A neutral Cu vacancy in CuCd2ZnS4 [I-42m] (Cu-rich) was studied in r²SCAN, where its formation energy equals 2.4 eV. Within the study of a defect in HSE06 (with r2SCAN's lattice and size correction), interstitial H in wurtzite BAs [P63mc] is found to have a formation energy of interstitial H⁺ at the valence-band top, from H2 gas, by HSE06 of 2.63 eV. Within r2SCAN+rVV10, PtGeSe [Pca2₁, #29] is found to have a shear modulus of 79 GPa and a Young's modulus of 200 GPa. Within r2SCAN+U, Ni₅Pt₃O₁₂ [R3c, #161] is found to have a formation energy of -0.9 eV per atom. Within r²SCAN, the (2-10) surface of Ta5W4C10 [P-1] is found to have a surface energy of 1.6 J/m². The (0001) surface of SrY4Si3O13 [P63] was studied in r²SCAN, where its surface energy equals 1.1 J/m². Within the study of a magnetic slab (r2SCAN), Co₃SeS₅ [P2₁, #4] is found to have a rise of the most magnetic element's moment at the face of -0.04 μB. SrBe3O4 [P-62c] was studied in HSEsol, where its formation energy equals -2.9 eV per atom. Within r2SCANh, Rb32HfTi7O32 [P1] is found to have a theoretical band gap of 4.2 eV. Within GGA-PBEsol, Al₁₂Zr₃₅N₂₅ [C2/m, #12] is found to have a net magnetic moment of 0.0 μB per atom. Within HSE, Sr2MgHfO5 [Ima2] is found to have a theoretical least direct gap of 5.36 eV. RbScCr₂O₈ [Pnma, #62] was studied in HSE, where its theoretical band gap equals 4.0 eV. GaSbO₄ [P2₁/c, #14] was studied in G0W0@r2SCAN (with r2SCAN's spin-orbit coupling added), where its theoretical least direct gap by G0W0 with spin-orbit coupling equals 3.75 eV and its theoretical excess of the least direct gap over the band gap by G0W0 with spin-orbit coupling equals 0.00 eV. Within HSE, BiInO2F2 [P21/c] is found to have a formation energy of -1.9 eV per atom. Sc₃BO₆ [Pnma, #62] was studied in HSE, where its theoretical band gap equals 6.2 eV. Cu₃TiTe₄ [P4̄3m, #215] was studied in r2SCAN+rVV10, where its volume equals 25 Å³ per atom. Within r2SCAN+U, VO [Cmcm, #63] is found to have a net magnetic moment of 0.0 μB per atom. Within r²SCAN, PdInSn [P42/mmc] is found to have a net magnetic moment of 0.0 μB per atom. Within r²SCAN, KNaMg2H6 [R32] is found to have a shear modulus of 30 GPa and a Young's modulus of 71 GPa. CsY₃N₃ [I4/mmm, #139] (spin polarisation off) was studied in r2SCAN+rVV10, where its density equals 3.81 g/cm³, its cohesive energy equals 5.53 eV/atom and its states at Fermi level equals 0.203 per eV per atom. Within r2SCANh, Mg₁₆Sb₈N₂₃H [P1, #1] is found to have a formation energy of -0.5 eV per atom. the CoAlGe(010) surface [Pnma, #62] (spin polarisation off) was studied in r²SCAN, where its work function equals 4.8 eV. Ga₂AlGe₃As₃O₁₈ [P312, #149] (against: GaN) was studied in DD-RSH-CAM, where its theoretical band gap by DD-RSH-CAM equals 5.58 eV. Within r2SCAN+rVV10, Li₂GeSe₃ [Cmc2₁, #36] is found to have a volume of 23 Å³ per atom. Within r²SCAN, the (101) surface of LaY6MoSi8O28 [P1] is found to have a surface energy of 1.1 J/m². Within r²SCAN, Cu₂NiAlS₄ [P4̄2m, #111] is found to have a shear modulus of 31 GPa and a Young's modulus of 82 GPa. Within r²SCAN, Y₃NiPd [Pnnm, #58] is found to have a density of 6.04 g/cm³, an energy above competing phases of 12 meV/atom, a cohesive energy of 4.74 eV/atom and a states at Fermi level of 0.81 per eV per atom. Within r²SCAN, CaLaPd2Sb [Imm2] is found to have a density of 7.26 g/cm³, an energy above competing phases of 56 meV/atom, a cohesive energy of 4.35 eV/atom and a states at Fermi level of 0.16 per eV per atom. Within r²SCAN, TaNb₂SnC₂ [P6₃/mmc, #194] is found to have a density of 9.97 g/cm³, an energy above competing phases of 32 meV/atom, a cohesive energy of 7.07 eV/atom and a states at Fermi level of 0.40 per eV per atom. Cu16Zn8Sn8OTe7Se24 [Cm] was studied in HSEsol, where its density equals 5.85 g/cm³ and its energy above competing phases equals 45 meV/atom. K2ZnS2 [Ibam] was studied in HSE, where its volume equals 27 Å³ per atom. Within HSE, Pb3HfO8 [P2] is found to have a theoretical band gap of 1.8 eV.